Computed values

According to GGA-PBE, ordered Ga0.8Al0.2Sb (I-4m2) has a lowest optical phonon at the zone centre (negative if imaginary) of 43.50 cm⁻¹.
According to PET-OMAD-S (machine-learned potential), Ag6InAuS4 (R-3) has a lowest optical phonon at the zone centre (negative if imaginary) of 19.22 cm⁻¹.
According to optB88-vdW, Ga2NSb (P-4m2) has a lowest optical phonon at the zone centre (negative if imaginary) of 67.65 cm⁻¹.
According to GGA-PBE, a sheet of Sb2Te3 (-2% biaxial strain in its plane) has a lowest optical phonon at the zone centre (negative if imaginary) of 44.94 cm⁻¹.
According to GGA-PBE, CuAlSSe (R3m) ((11-20) plane strained biaxially by -0.75%) has a lowest optical phonon at the zone centre (negative if imaginary) of 54.89 cm⁻¹.
According to PBE+D3(BJ), ordered Hf0.5Zr0.5S2 (P2/m) ((100) biaxial strain, ε∥ = +2%, ε⊥ = 0) has a lowest optical phonon at the zone centre (negative if imaginary) of 59.21 cm⁻¹.
According to MACE-MPA-0 (machine-learned potential), ordered Sc0.25Ga0.25Al0.5N (Pm) has a lowest optical phonon at the zone centre (negative if imaginary) of 153.3 cm⁻¹.
At the PET-MAD-S 1.6 (machine-learned potential) level, BaMgF2I2 (Cm) shows a lowest optical phonon at the zone centre (negative if imaginary) of 34.95 cm⁻¹.